Computed values

C12H10N2Te2 [P1] by r2SCAN+D3(BJ)-ATM+SOC (remark: doubtful: the cell isn't fully relaxed) → m<sub>h</sub>* (harmonic average over directions) 6.199 m_0
Sc<sub>4</sub>Sb<sub>2</sub>Se<sub>9</sub> [Cm, No. 8] by MS-PBEl → m<sub>h</sub>* (harmonic average over directions) 0.944 m_0
KMgSbBr<sub>2</sub>Cl<sub>4</sub> [C2, No. 5] by LDA (remark: doubtful) → m<sub>h</sub>* (harmonic average over directions) 3.528 m_0
Ti<sub>4</sub>Te<sub>3</sub>SeH<sub>4</sub>I<sub>4</sub> [R3m, No. 160] by SCAN+rVV10 → m<sub>h</sub>* (harmonic average over directions) 0.840 m_0
Cs<sub>2</sub>CaZn<sub>2</sub>S<sub>4</sub> [C2/m, No. 12] by HSE06 (remark: doubtful) → m<sub>h</sub>* (harmonic average over directions) 0.842 m_0
CsBrCl<sub>2</sub> [P6<sub>3</sub>/mmc, No. 194], +3% biaxial strain in the (0001) plane, other dimensions held by HSE06 (remark: doubtful) → m<sub>h</sub>* (harmonic average over directions) 2.777 m_0
InGaZnO<sub>4</sub> [R3m, No. 160], +3% biaxial strain in the (11-20) plane by PBEsol (remark: doubtful) → m<sub>h</sub>* (harmonic average over directions) 0.927 m_0
In<sub>4</sub>GaYN<sub>6</sub> [P3, No. 143] by r2SCAN → m<sub>h</sub>* (harmonic average over directions) 1.357 m_0
vacancy-ordered double perovskite Cs2PtCl6 [Fm-3m], +1.6% uniaxial strain along [110] by vdW-DF3-opt1 (remark: doubtful) → m<sub>h</sub>* (harmonic average over directions) 3.079 m_0
Ba<sub>2</sub>ZnUO<sub>6</sub> [Fm-3m, No. 225] by optB86b-vdW (remark: doubtful) → m<sub>h</sub>* (harmonic average over directions) 1.395 m_0
C<sub>6</sub>H<sub>4</sub>F<sub>8</sub>N<sub>2</sub>O<sub>6</sub> [P-1, No. 2] by HSE06+D3(BJ) (remark: doubtful) → m<sub>h</sub>* (harmonic average over directions) 8.706 m_0
HfMnO<sub>4</sub> [P2<sub>1</sub>/c, No. 14] by PBEsol → m<sub>h</sub>* (harmonic average over directions) 2.313 m_0, largest local magnetic moment (spin contribution) 2.620 μB